Calculated properties

Crystal  Space group  Case  Theory  Lowest zone-centre optic mode frequency (negative when imaginary) [cm-1]
Ta2W4Nb  R-3m  -  HSE  132.5
Cd4SSe2Te  R3m  +2% biaxial strain in the (10-10) plane  GGA-PBEsol  24.70